crystal, system, functional, remark, binding energy E_b of the zirconium 3d5/2 level with respect to the vacuum level of the surface without adsorbates (calibrated to one measured line) [eV]
"hydroxylated monoclinic ZrO2(-111), with 4.5 bridging OH per nm²", "surface Zr atom (bonded to 6 O, and to O of the adsorbate; 1.3 Å below the adsorbate-free surface's top heavy atom) beside reacted dicobalt hexacarbonyl tert-butylacetylene (rearranged), coverage 0.75 per nm²", HSE06 ΔSCF on r2SCAN+rVV10 geometries, "its lab check passed, but had no case like this; its calibration, in a metal, may not carry over; other products may be lower; less sure for a transition metal in a compound", 186.23